compound  case  functional  remark  result
InAs (F-43m) with Sn replacing 1.56% of the In atoms (2.8×10²⁰ cm⁻³)  ordered doping with neutral centers, lattice parameters constrained to undoped r2SCAN+rVV10 values, excluding spin-orbit coupling  r2SCAN  the same calculation in HSE06 missed its lab check; the sampled k-points may miss some valleys  absorption-edge upshift ΔE (undoped host + jellium, same electron concentration n) 1.287 eV; electron optical effective mass (undoped host, same electron concentration, jellium background) 0.233 m_e; unscreened ω_p of the jellium-compensated pristine host at equal electron concentration 1.28 eV
1.56 at.% Tl-substituted Ge (Fd-3m, impurity density 6.8×10²⁰ cm⁻³)  periodically doped with neutral impurities, r2SCAN cell parameters from before doping, excluding SOC, CB edge read at the L point  HSE06 on r2SCAN geometries  this method missed its lab check  increase in the optical absorption threshold energy 0.453 eV; free-hole optical mass m_opt 0.290 m_e; intraband plasma frequency 1.80 eV
GaAs (F-43m) with 6.25% of the As atoms replaced by S (1.4×10²¹ cm⁻³)  periodic charge-neutral doping, pristine r2SCAN lattice constants, SOC not included  HSE06 on r2SCAN geometries  this method missed its lab check; the sampled k-points may miss some valleys  absorption-edge upshift ΔE (undoped host + jellium, same electron concentration n) 0.875 eV; electron optical effective mass (undoped host, same electron concentration, jellium background) 0.233 m_e; unscreened ω_p of the jellium-compensated pristine host at equal electron concentration 2.85 eV
Mg-doped GaN (P63mc, 2.78% of Ga sites substituted, 1.2×10²¹ cm⁻³)  periodic charge-neutral doping, pristine r2SCAN lattice constants, SOC not included  TASK on r2SCAN geometries  the same calculation in HSE06 missed its lab check  Burstein–Moss shift of the undoped host at the same hole concentration in the rigid-band approximation 0.279 eV; plasma effective mass of holes (undoped host, rigid bands, same carrier density) 1.40 m_e; unscreened plasma energy of the undoped host in the rigid-band approximation at the same hole concentration 1.10 eV
W-substituted In2O3 (Ia-3, 3.12% of In atoms replaced, dopant density 9.5×10²⁰ cm⁻³)  ordered neutral dopants, site CN = 6 (O neighbors), undoped-host lattice (r2SCAN), site sym. 2, w/o SOC  LAK on r2SCAN geometries  the same calculation in HSE06 missed its lab check; another form is close in energy, and other methods may prefer it  rigid-band blue shift of the absorption edge of the undoped host at the same electron density 1.184 eV; optical effective mass m*_opt from rigidly filling the undoped host's conduction band with as many electrons 0.392 m_e; rigid-band unscreened plasma energy of the pristine host at equal electron density 1.83 eV
β-Ga2O3 (space group C2/m) doped with 6.3×10²⁰ cm⁻³ Ge substituting for 1.67% of the Ga  neutral dopants periodically arranged on C_s sites with 4-fold oxygen coordination, undoped lattice constants from r2SCAN, SOC omitted  LAK on r2SCAN geometries  the same calculation in HSE06 missed its lab check; another form is close in energy, and other methods may prefer it  rigid-band blue shift of the absorption edge of the undoped host at the same electron density 0.828 eV; optical effective mass m*_opt from rigidly filling the undoped host's conduction band with as many electrons 0.393 m_e; rigid-band unscreened plasma energy of the pristine host at equal electron density 1.49 eV
InP (F-43m) with Cd replacing 3.12% of the In atoms (6.1×10²⁰ cm⁻³)  ordered doping with neutral centers, lattice parameters constrained to undoped r2SCAN+rVV10 values, excluding spin-orbit coupling  r2SCAN  the same calculation in HSE06 missed its lab check  increase in the optical absorption threshold energy 0.298 eV; free-hole optical mass m_opt 0.518 m_e; intraband plasma frequency 1.28 eV
Nb-doped InGaZnO4 (R3m, 6.25% of Zn sites, 7.7×10²⁰ cm⁻³)  crystalline, separate Ga and Zn layers, periodic dopants (q = 0), undoped r2SCAN cell, w/o SOC  TASK on r2SCAN geometries  the same calculation in HSE06 missed its lab check; dopant states pin the Fermi level, so the carrier count is an estimate  rigid-band blue shift of the absorption edge of the undoped host at the same electron density 1.039 eV; optical effective mass m*_opt from rigidly filling the undoped host's conduction band with as many electrons 0.421 m_e; rigid-band unscreened plasma energy of the pristine host at equal electron density 1.76 eV